* an O vacancy in amorphous In-Ga-Zn oxide (In:Ga:Zn = 3:1:1), 168-atom sample no. 8: HISS + transition-state theory with r2SCAN prefactors (remark: a learned potential made the glass; not checked against measurements) Ea from an Arrhenius fit of the defect diffusivity over 100–400 °C, charge state +2 1.79 eV, lg(D0 / cm² s⁻¹), charge state +2, Arrhenius fit over 100–400 °C -2.3